Calculated properties

DD-PBE0 on HSE06 geometries run on monoclinic ZrO2 (P2_1/c, No. 14), La substitutional on Zr neighboring an Y substitutional on Zr, charge -1, spin 1/2, about C1 symmetry, nucleus: Zr with 7 O at 2.04 to 2.34 Å, 4.02 Å from the atom with the most spin (remark: this charge is never the stable one; the isotropic part lacks core polarization) finished: axial ⁹¹Zr hyperfine coupling b (A∥ = a + 2b) = -3.88 MHz
PBEsol on HSE06 geometries run on HfZrO4 (Pc, No. 7), Sr substitutional on Hf neighboring a H interstitial defect, polar orthorhombic phase, Hf and Zr in alternate (001) planes, charge 0, spin 1/2, about C1 symmetry, nucleus: Zr with 7 O at 2.02 to 2.29 Å, 4.02 Å from the atom with the most spin (remark: this charge is never the stable one; the isotropic part lacks core polarization) finished: axial ⁹¹Zr hyperfine coupling b (A∥ = a + 2b) = -5.91 MHz